Simulation summary

[r2SCAN] (0001)-oriented Cu2 Ga1 Sr1 surface in R-3m: surface energy σ = 0.86 J/m^2
[r²SCAN+rVV10] (411)-oriented As2 Cd1 surface in I4122: surface energy σ = 0.70 J/m^2
[r²SCAN+rVV10] Hg3Te2S in P3m1, (11-21) surface: surface energy σ = 0.27 J/m^2
[r²SCAN+rVV10] (101)-oriented Li1 Mo1 S2 surface in P-1: surface energy σ = 0.72 J/m^2
[r²SCAN+rVV10] (101)-oriented Br1 Sb1 Se1 surface in Pnma: surface energy σ = 0.20 J/m^2
[r²SCAN+D4] (10-12)-oriented C1 F2 O3 S2 surface in P3121: surface energy σ = 0.17 J/m^2
[r2SCAN] (10-13)-oriented La3 S1 Sb2 surface in P-3m1: surface energy σ = 0.66 J/m^2
[r2SCAN] (311)-oriented Cd1 Se1 surface in Fm-3m: surface energy σ = 0.38 J/m^2